{"formula": "HfZrO₄", "sg": "Pc, no. 7", "case": "hydrogen–magnesium complex (Hᵢ–Mg_Hf), net magnetization 0 μB (q = +1), 1 μB (q = 0)", "xc": "HSE06", "remark": "one charge is never the lowest (negative U); one vibration describes it poorly; from an extrapolated curve; such barriers missed their lab check, and real ones can be far lower", "classical thermal barrier for electron capture from the 1D configuration-coordinate model, starting charge state +1 [eV]": 0.01, "Marcus barrier height for electron trapping at the defect with charge +1 [eV]": 0.00}
{"formula": "diamond-cubic Ge", "case": "oxygen–nitrogen complex (Oᵢ–N_Ge), net magnetization 0 μB (q = +1), 1 μB (q = 0)", "xc": "HSE06", "remark": "such barriers missed their lab check, and real ones can be far lower", "classical barrier for hole capture at charge state 0 (configuration-coordinate diagram) [eV]": 0.04}
{"formula": "MgO", "sg": "Fm3̄m, no. 225", "case": "substitutional palladium on the magnesium site (Pd_Mg), net magnetization 0 μB (q = +2), 1 μB (q = +1)", "xc": "HISS", "remark": "the carrier changes its orbital on the way; such barriers missed their lab check, and real ones can be far lower", "classical barrier for hole capture at charge state +1 (configuration-coordinate diagram) [eV]": 0.06, "hole capture barrier from Marcus theory (initial charge state +1) [eV]": 0.04}
{"formula": "diamond cubic Si", "case": "carbon–nitrogen complex (Cᵢ–N_Si), net magnetization 0 μB (q = +1), 1 μB (q = 0)", "xc": "DD-r²SCAN", "remark": "the carrier changes its orbital on the way; such barriers missed their lab check, and real ones can be far lower", "classical barrier for hole capture at charge state 0 (configuration-coordinate diagram) [eV]": 0.03, "hole capture barrier from Marcus theory (initial charge state 0) [eV]": 0.03}